Calculated properties

Formula & Case & Functional & Remark & Result \\
\hline
SiO2(101) (α-cristobalite, single SiOH: 4.9 nm⁻²) & I atom (bonded to Ga; accepting an H bond from O; one of 3 alike) of intact adsorbed GaI3, surface coverage 0.61 nm⁻² & r2SCAN on r2SCAN+rVV10 geometries & - & Q_Bader of I (ground state) -0.40 e; Bader charge of I with the core hole (hole charge included) 0.21 e; screening electrons gained by the adsorbate with the core hole (Bader count, which overstates charge transfer) 0.09; spread of initial-state I 3d5/2 binding-energy shifts over like sites (maximum minus minimum) 0.38 eV \\
bare Rh(111) surface & I atom (bonded to Ti, and to 2 Rh of the surface) of intact adsorbed TiI4, surface coverage 1.01 nm⁻² & r2SCAN on r2SCAN+rVV10 geometries & partly dissociated, with a bond stretched by over 18%; at best metastable, as a reacted form is lower & Q_Bader of I (ground state) -0.29 e; Bader charge of I with the core hole (hole charge included) 0.00 e; screening electrons gained by the adsorbate with the core hole (Bader count, which overstates charge transfer) 0.82 \\